* (111)-oriented Ni2V3Si surface (#227): r2SCAN meta-GGA surface energy per unit area 2.5 J m-2
* CsY3Zr5N9 (P3m1): r2SCAN meta-GGA volume 14 A^3/atom